At the ωB97M-V/C-PCM//B3LYP-D4 level, aqueous-phase Ge–H bond breaking induced by HF2⁻ in the GeH2(SiH3)–H cluster representing SiGe (3 extra explicit H2O, [etchant] = 1 M, direct route, no adduct) (remark: this method missed its lab check; ωB97M-V's barriers for Ge and SiGe are far above those from measured etch rates) shows a ΔG‡(25 °C, largest rise from reactants or any earlier minimum) of 133.1 kJ mol⁻¹ and a log10 of the Eyring rate constant per bond (s⁻¹) at 25 °C and 1 M etchant of -10.5. According to r2SCAN+rVV10, a freestanding (101)-oriented ZrO2 thin film 8 cation layers thick, cut from the ferroelectric orthorhombic Pca2_1 phase (P along c, adsorption of 1 OH⁻ on the P+ surface and 1 H⁺ on the P− surface per 37 Å²) (remark: not checked against measurements) has an average metal–oxygen bond distance for O bonded to 2 cations at the positively poled surface of 2.03 Å, a mean net Bader charge of O coordinated to 2 metal atoms at the positive polar face of -1.28 e, an average metal–oxygen bond distance for O bonded to 3 cations at the positively poled surface of 2.18 Å, a mean net Bader charge of O coordinated to 3 metal atoms at the positive polar face of -1.33 e, an average cation–OH bond length for 2-fold coordinated OH on the positive polar surface of 2.23 Å and an avg. Bader partial charge of OH (bound to 2 cations, positive polar surface) of -0.71 e. At the r2SCAN+rVV10 level, Ti_W–H_ad complex in free-standing monolayer 2H-WS2 (remark: the same atoms are lower as another defect; a lower bound, as the guest's own compounds aren't counted; not checked against measurements) shows a formation energy of the uncharged defect under tungsten-rich conditions, with titanium from hexagonal close-packed titanium and hydrogen from H2 gas of -0.20 eV and a formation energy of the uncharged defect under sulfur-rich conditions, with titanium from hexagonal close-packed titanium and hydrogen from H2 gas of -2.75 eV. According to r2SCAN-D4//ωB97X-D3(BJ), the gas-phase dissociative ionization e⁻ + GeMe2(tBu) → GeMe2 + tBu⁺ + 2 e⁻ (remark: not checked against measurements; a structure keeps a stray imaginary mode) has a thermodynamic threshold energy at 0 K of 8.41 eV. At the r2SCAN level, an O atom (bonded to 2 In and 2 Zn; 2.41 Å from the defect) at interstitial H (charge +1; as a hydroxyl; nearest metals Zn at 2.4 Å, Zn at 2.6 Å, In at 2.7 Å, In at 2.9 Å and Zn at 3.0 Å) in amorphous In-Ga-Zn oxide (In:Ga:Zn = 5:1:6) (remark: such values missed their lab check; a learned potential made the glass) shows a ¹⁷O quadrupolar coupling constant C_Q of -4.06 MHz and an EFG tensor asymmetry of 0.77. At the r2SCAN level, Hf0.5Zr0.5O2:Er (Pca2₁, 6.25% cation-site substitution, 1.56% of O sites vacant for charge balance) ((111) thin film under 0% biaxial strain, one quasirandom Hf15Zr15Er2O63 supercell) (remark: not checked against measurements) shows an average low-frequency dielectric constant at constant strain of 23.5, a film k value (static, out-of-plane, fixed strain) of 23.2, a one third of the trace of the optical dielectric tensor of 4.80, an ε11^S (static, a = long axis) of 20.3, a strain-clamped static dielectric constant εbb of 25.0 and a static k value along the polar c axis at fixed strain of 25.3. According to r2SCAN+rVV10, H2S adsorbed on Br-terminated Si(100)-(2×1) with one Br per dimer atom (adsorbed without dissociation, 0.85/nm²) (remark: not checked against measurements) has an E_ads (negative for stable adsorption) of -0.20 eV. According to B2GP-PLYP-D3(BJ)//ωB97X-D3(BJ), the gas-phase ion-pair formation e⁻ + Te(SH) → Te⁺ + SH⁻ + e⁻ (remark: not checked against measurements) has a thermodynamic threshold energy at 0 K of 8.94 eV. At the r2SCAN+rVV10//rev-vdW-DF2 level, H2 on acac-precovered Rh(111) (2.5 acac/nm²) (1.57 nm² cell, acac: acetylacetonate) (remark: the same calculation in rev-vdW-DF2 missed its lab check on clean surfaces; the slab's lower magnetic state isn't used) shows an adsorption energy (negative values indicate binding) of -0.52 eV. According to LAK + Boltzmann transport with a constant mean free path, antiperovskite La3InN (relaxed using the r2SCAN functional) (remark: the same calculation in r2SCAN missed its lab check; without dispersion, so weakly bound layers or chains may lie too far apart) has an apparent carrier concentration from the magnitude of the mean Hall coefficient at 295 K of 1.27 ×10²² cm⁻³ and a Hall mobility μH at 295 K per nanometer of mean free path of 1.91 cm² V⁻¹ s⁻¹. At the r2SCAN-D4//ωB97X-D3(BJ) level, the gas-phase dissociative electron attachment e⁻ + NbCl4(NHMe) → NbCl3(NHMe) + Cl⁻ (remark: not checked against measurements) shows a thermodynamic threshold energy at 0 K of -0.34 eV. At the r2SCAN-D4/SMD//B3LYP-D4 level, the reaction in which H2O2 oxidizes the Si-Si bond of the silicon model cluster SiH2(OH)-SiF3 in water (3 more waters included explicitly, 1 mol dm⁻³ etchant, oxidation proceeds stepwise) (remark: this method missed its lab check) shows a ΔG‡(25 °C, largest rise from reactants or any earlier minimum) of 17.3 kJ mol⁻¹ and a log10 of the Eyring rate constant per bond (s⁻¹) at 25 °C and 1 M etchant of 9.8.